formula & symmetry & system & method & remark & result \\
\hline
hexagonal Al$_2$Ti & P6$_3$/mmc & neutral Va$_{\mathrm{Al}}$ center (site 2 of 2), 36-atom cell & hybrid DFT (HSE06) & - & density of states within about 0.4 eV of the Fermi energy 0.445 states/eV per atom \\
tetragonal Ni$_3$Rh$_4$Sn & I4/mmm & - & DFT (PBEsol) & - & cell length a 3.826 Å; lattice parameter c 14.32 Å; crystal density 11.19 g/cm3; nearest-neighbor distance averaged over all atoms 2.570 Å; mean separation ⟨d⟩ between tin and its 12 closest neighbors 2.702 Å \\
Al5GaP4As2 & Cm & - & hybrid DFT (HSE06) & - & calculated bandgap 2.07 eV \\
rhombohedral Mo$_6$V & R$\bar{3}$m & neutral Va$_{\mathrm{Mo}}$ center (next to 5 Mo and 3 V), 28-atom cell, Mo-rich & DFT (PBEsol) & doubtful & formation enthalpy 3.79 eV \\
LaCuIn2 & - & (001) film, about 11 Å thick (on the ordered crystal's own axes), with Cd for the outermost In & DFT (r2SCAN) & - & calculated bandgap 0.00 eV \\
(110) tetragonal ordered Mg$_{1.5}$Zn$_{0.5}$In surface & P4/mmm & 8.9 Å film & DFT (r2SCAN) & - & calculated bandgap 0.00 eV \\
rhombohedral Si$_2$Sr & R$\bar{3}$m & Ba$_{\mathrm{Sr}}$ center, 1 in 8 & hybrid DFT (HSE06) & - & substitution energy E$_{sub}$ 0.14 eV \\
monoclinic AsBiSb$_2$Sc$_4$ & P2/m & neutral As$_{\mathrm{Bi}}$ center, 32-atom cell & r2SCAN+SOC & - & density of states within about 0.4 eV of the Fermi energy 0.179 states/eV per atom \\
Sr2ZrTiO6 & I4/m & (100) surface, 11.2 Å film & DFT (PBEsol) & - & E$_{surf}$ 1.10 J/m2 \\
A15 Nb3Sn & Pm-3n & As substituting for Nb, 1 in 24 & hybrid DFT (HSE06) & - & substitution energy E$_{sub}$ -0.20 eV \\
orthorhombic Ca$_2$N$_4$SrW & Pmn2$_1$ & neutral Va$_{\mathrm{N}}$ center (site 1 of 3), 32-atom cell & DFT (r2SCAN) & - & net μ$_{spin}$ per cell 1 μ_B; largest local spin magnetic moment μ$_{spin}$ 0.043 μ_B \\
Hf3N & P6322 & (11-20) surface, 5.5 Å film & PET-MAD-S 1.6 (machine-learned potential) & - & E$_{surf}$ 2.77 J/m2 \\
(11$\bar{2}$0) rhombohedral GdKS$_2$ surface & R$\bar{3}$m & 8.1 Å film & DFT (PBEsol) & - & electron affinity χ 2.89 eV \\
Mg2RhAl4Ge2 & C2/m & neutral Rh interstitial, 36-atom cell, from the pure elements & hybrid DFT (HSE06) & doubtful: it includes the strain energy of another functional's geometry & formation enthalpy -1.87 eV \\
(11$\bar{2}$0) trigonal Al$_6$Au$_3$Co surface & P3m1 & 4.2 Å film & DFT (PBEsol) & - & density of states within about 0.2 eV of the Fermi energy 0.522 states/eV per atom \\
monoclinic FO$_4$VZr & C2/m & Hf$_{\mathrm{V}}$ center, 1 in 4 & DFT (PBEsol) & - & net μ$_{spin}$ per cell 1 μ_B; largest local spin magnetic moment μ$_{spin}$ 0.278 μ_B \\
orthorhombic Co$_3$Cu$_4$ & Imm2 & - & DFT (PBEsol) & - & density of states within about 0.2 eV of the Fermi energy 0.919 states/eV per atom; spin polarization near the Fermi level -62.24 %; arithmetic mean of the Voigt and Reuss shear moduli 75.81 GPa; Young's modulus E in the Hill approximation 201.1 GPa; largest local spin magnetic moment μ$_{spin}$ 1.601 μ_B; polycrystalline Poisson's ratio ν (Hill average) 0.326 \\
orthorhombic CoTaTe$_5$ & Cmcm & - & PBEsol+DMFT & - & highest long-lived on-site d-electron moment in the paramagnetic (PM) phase 0.124 μ_B; largest instantaneous d-shell moment m$_{inst}$ 1.320 μ_B; quasiparticle mass enhancement 1.105 \\
RhPd2Pt6 & Immm & - & DFT (r2SCAN) & - & mean separation ⟨d⟩ between palladium and its 12 closest neighbors 2.774 Å \\
tetragonal Cr$_3$N$_4$Nb$_4$W & P4mm & neutral Va$_{\mathrm{Nb}}$ center (site 2 of 4), 48-atom cell, from the pure elements & r2SCAN-L & doubtful: it includes the strain energy of another functional's geometry & formation enthalpy 3.16 eV \\
U2N2Te & I4/mmm & (101) surface, 11.0 Å film & SevenNet-l3i5 (machine-learned potential) & - & E$_{surf}$ 0.98 J/m2 \\
Al2Te3 & I41md & neutral Te vacancy (2-fold site), 40-atom cell & hybrid DFT (HSE06) & - & average outward breathing displacement of the defect's nearest neighbours -0.466 Å; largest atomic shift in the host crystal 0.552 Å \\
trigonal F$_6$NiRh & P312 & - & DFT (PBEsol) & - & bulk modulus B 77 GPa \\
orthorhombic La$_3$Sb$_4$Y & Cmmm & neutral O$_{\mathrm{i}}$ center, 32-atom cell, from the pure elements & TM & doubtful: it includes the strain energy of another functional's geometry & formation enthalpy -2.81 eV \\